Calculated properties

Crystal & Symmetry & Method & Result \\
\hline
MnSeO$_4$F & Pnma, orthorhombic & PBE+U & largest spin moment on one atom 3.880 μB \\
CaZn$_2$S$_2$Te & Imm2, orthorhombic & DFT (PBE) & hole mass (harmonic mean over directions) 0.863 m_e \\